DFT results

vdW-DF-cx run on cubic CdAu2Sn in Fm-3m, cubic finished: E_form = -0.1 eV/atom
WC run on InGaS2 in Pmn21 (remark: doubtful: it includes the strain energy of another functional's geometry) finished: E_form = -0.6 eV/atom
DFT-PBEsol run on rhombohedral Ti2AlN in R-3m, rhombohedral finished: E_form = -1.2 eV/atom
DFT-HSE06 run on Zn6Ag2B in Fm-3m (remark: doubtful: it includes the strain energy of another functional's geometry) finished: E_form = 0.2 eV/atom
DFT-HSE06 run on Sr2MoWO6 in P-1 finished: E_form = -2.3 eV/atom
DFT-r2SCAN run on rhombohedral CsTlO2 in R3m, rhombohedral finished: E_form = -1.1 eV/atom
r²SCAN+rVV10 run on Ge2PtSe2S4 in Cm finished: E_form = -0.4 eV/atom
r²SCAN+D3(BJ)-ATM run on monoclinic Ba2Sr2AsSbI2 in P2/m, monoclinic finished: E_form = -1.8 eV/atom
DFT-HSE06 run on rhombohedral In3Al2P3As2 in R3m, rhombohedral finished: E_form = -0.4 eV/atom
DFT-PBEsol run on orthorhombic InGaAs2 in Pmc2_1, orthorhombic finished: E_form = -0.2 eV/atom
MS0 run on In2SnF4 in I4/mmm (remark: doubtful: it includes the strain energy of another functional's geometry) finished: E_form = -1.8 eV/atom
DFT-r2SCAN run on CsAgAlF6 in C2 finished: E_form = -2.8 eV/atom